| Formula | Space group | System | Functional | Calculated smallest direct gap [eV] |
|---|---|---|---|---|
| Cd2Ge3O8 | C2/m | +1.2% strain applied along the [100] axis | r²SCAN | 2.397 |